Computed values

r2SCAN run on α-YSF (space group P4/nmm) finished: effective mass of electrons = 0.41 m_e
r2SCAN+U run on Ra4Mn3AmO12 (space group R-3m) finished: effective mass of electrons = 43.00 m_e
r2SCAN run on monoclinic BiCrO4F (space group C2/m) finished: effective mass of electrons = 2.60 m_e
r2SCAN+U run on cubic Ba2FeTiO6 (space group Fm-3m) finished: effective mass of electrons = 2.00 m_e
r2SCAN+U run on triclinic Zn3Fe9(PO4)8 (space group P-1) finished: effective mass of electrons = 0.69 m_e
r2SCAN+U run on monoclinic LiFeGe2O6 (space group C2/c) finished: effective mass of electrons = 47.00 m_e
r2SCAN+U run on tetragonal FeTiSbO6 (space group P42nm) finished: effective mass of electrons = 2.40 m_e
r2SCAN+rVV10 run on rhombohedral CaHgCl2 (space group R-3m) finished: effective mass of electrons = 0.47 m_e
r2SCAN+U run on BiZnCoO5 (space group P21/c) finished: effective mass of electrons = 0.47 m_e
r2SCAN run on monoclinic K4Be3O5 (space group C2/c) finished: effective mass of electrons = 0.52 m_e
r2SCAN+rVV10 run on triclinic C11H9NO2 (space group P-1) finished: effective mass of electrons = 4.50 m_e
r2SCAN run on monoclinic LaAsP (space group P21/c) finished: effective mass of electrons = 0.44 m_e
r2SCAN+rVV10 run on C7H3N2NaO6 (space group P3121) finished: effective mass of electrons = 8.90 m_e
r2SCAN+rVV10 run on beta-TeI finished: effective mass of electrons = 0.35 m_e
r2SCAN+rVV10 run on orthorhombic TlGdMnSe3 (space group Cmcm) finished: effective mass of electrons = 4.10 m_e
r2SCAN run on monoclinic RhAsP (space group P21/c) finished: effective mass of electrons = 1.40 m_e
r2SCAN+U run on LiAgMoCl6 (space group P-31c) finished: effective mass of electrons = 3.10 m_e
r2SCAN+rVV10 run on monoclinic K3NdAc2Se6 (space group C2/m) finished: effective mass of electrons = 0.57 m_e
r2SCAN run on Cs2Cu(SeO3)2 (space group C2/m) finished: effective mass of electrons = 16.00 m_e
r2SCAN run on monoclinic Ca2VN3 (space group C2/c) finished: effective mass of electrons = 2.10 m_e
r2SCAN run on Ba2Be2PuO6 (space group R-3m) finished: effective mass of electrons = 7.10 m_e
r2SCAN run on MgGa2SnN4 (space group I-42m) finished: effective mass of electrons = 0.17 m_e
r2SCAN run on Rb4K2Be2O5 (space group C2/m) finished: effective mass of electrons = 0.43 m_e
r2SCAN+U+rVV10 run on monoclinic Pm2MnCl8 (space group C2/m) finished: effective mass of electrons = 1.90 m_e